DFT results

Within r2SCAN+rVV10, a Zn monomer on Ti(0001) (before reaction with the surface) (remark: this method missed its lab check; the slab's magnetism may be an artefact) is found to have a binding energy against the free atom (positive if bound) of 1.71 eV. a single tungsten atom supported on bare m-WO$_3$(001) (before reaction with the surface) was studied in PBEsol (remark: the same calculation in r2SCAN+rVV10 missed its lab check; may include a change of the surface itself; an atom lies within the surface; rests on an intact structure that is metastable against reacting with the surface), where its binding energy against the free atom (positive if bound) equals 7.53 eV. Within r2SCAN+rVV10, a single Ta adatom on one-layer MoTe$_2$ (before reaction with the surface) (remark: this method missed its lab check; rests on an intact structure that is metastable against reacting with the surface; the program warned about an electronic state) is found to have a binding energy against the free atom (positive if bound) of 2.44 eV. a single Re adatom on bare rutile TiO2(110) (before reaction with the surface) was studied in PBEsol (remark: the same calculation in r2SCAN+rVV10 missed its lab check; rests on an intact structure that is metastable against reacting with the surface; depends on the slab's thickness), where its binding energy against the free atom (positive if bound) equals 3.61 eV. a single Pd adatom on W(110), with half a layer of O in threefold hollows (2×1) (unreacted with the surface) was studied in r2SCAN+rVV10 (remark: this method missed its lab check), where its binding energy against the free atom (positive if bound) equals 4.22 eV. Within rev-vdW-DF2, a single Ti atom on hydroxylated α-Al$_2$O$_3$(0001) carrying 15.3 bridging OH nm⁻² (allowing chemical reaction with the surface) (remark: the same calculation in r2SCAN+rVV10 missed its lab check; includes the adatoms' reaction with the surface's H; it reacts with the surface, and a lower structure may well be missing) is found to have a binding energy against the free atom (positive if bound) of 6.68 eV. an isolated Co adatom on clean wurtzite ZnO(10$\bar{1}$0) (before reaction with the surface) was studied in HSE06+D3(BJ)//r2SCAN+rVV10 (remark: the same calculation in r2SCAN+rVV10 missed its lab check), where its binding energy against the free atom (positive if bound) equals 2.02 eV. Within PBEsol, a Nb monomer on Al(111) (before reaction with the surface) (remark: the same calculation in r2SCAN+rVV10 missed its lab check; the program warned about an electronic state) is found to have a binding energy against the free atom (positive if bound) of 4.52 eV. In/β-Si$_3$N$_4$(0001) (single adatom, clean surface) (before reaction with the surface) was studied in rev-vdW-DF2 (remark: the same calculation in r2SCAN+rVV10 missed its lab check; the surface is metastable, as it has a lower form), where its binding energy against the free atom (positive if bound) equals 2.89 eV. a single W adatom on bare monoclinic ZrO2(-111) (unreacted with the surface) was studied in r2SCAN+rVV10 (remark: this method missed its lab check; rests on an intact structure that is metastable against reacting with the surface), where its binding energy against the free atom (positive if bound) equals 2.45 eV. Within r2SCAN+rVV10, an individual Nb atom on an uncovered TaC(100) substrate (before reaction with the surface) (remark: this method missed its lab check) is found to have a binding energy against the free atom (positive if bound) of 4.33 eV. a single Mn adatom on α-cristobalite SiO2(101) with 2.4 OSiMe3 and 2.4 OH per nm² (unreacted with the surface) was studied in r2SCAN+rVV10 (remark: this method missed its lab check; an atom lies within the surface), where its binding energy against the free atom (positive if bound) equals 0.34 eV. Within r2SCAN+rVV10, an individual Re atom on an uncovered TiC(100) substrate (before reaction with the surface) (remark: this method missed its lab check) is found to have a binding energy against the free atom (positive if bound) of 4.63 eV. a single Re adatom on monolayer 1T-PtSe2 (unreacted with the surface) was studied in rev-vdW-DF2 (remark: the same calculation in r2SCAN+rVV10 missed its lab check; rests on an intact structure that is metastable against reacting with the surface), where its binding energy against the free atom (positive if bound) equals 2.50 eV. Within HSE06+D3(BJ)//r2SCAN+rVV10, an isolated Co adatom on H-terminated Ge(100)-(2×1) (one H per dimer atom) (allowing chemical reaction with the surface) (remark: the same calculation in r2SCAN+rVV10 missed its lab check; an atom lies within the surface; it reacts with the surface, and a lower structure may well be missing) is found to have a binding energy against the free atom (positive if bound) of 1.78 eV. an individual Rh atom on an uncovered IrO$_2$(110) substrate (before reaction with the surface) was studied in RPBE (remark: the same calculation in r2SCAN+rVV10 missed its lab check; the thin slab distorts), where its binding energy against the free atom (positive if bound) equals 3.16 eV. a single W adatom on bare hexagonal La2O3(0001) (before reaction with the surface) was studied in PBEsol (remark: the same calculation in r2SCAN+rVV10 missed its lab check), where its binding energy against the free atom (positive if bound) equals 3.19 eV. Within HSE06+D3(BJ)//r2SCAN+rVV10, an isolated Mg adatom on H-terminated Si(100)-(2×1) (one H per dimer atom) (before reaction with the surface) (remark: the same calculation in r2SCAN+rVV10 missed its lab check; the intact adatom is only metastable) is found to have a binding energy against the free atom (positive if bound) of 0.46 eV. Within r2SCAN+rVV10, a single Pd adatom on 4H-SiC(0001) with one H bonded to each top Si atom (allowing chemical reaction with the surface) (remark: this method missed its lab check; it reacts with the surface, and a lower structure may well be missing) is found to have a binding energy against the free atom (positive if bound) of 2.72 eV.